Computed values

* CaPdZn (space group Pnma): r²SCAN imaginary part of the interband dielectric function at 0.5 eV 54, imaginary part of the interband dielectric function at 0.75 eV 42, imaginary part of the interband dielectric function at 1 eV 25, imaginary part of the interband dielectric function at 1.25 eV 20, imaginary part of the interband dielectric function at 1.5 eV 19, imaginary part of the interband dielectric function at 2 eV 18
* GaHfPt$_2$ (space group P6$_3$/mmc, hexagonal): r²SCAN N(E$_F$) including spin-orbit coupling 0.39 per eV per atom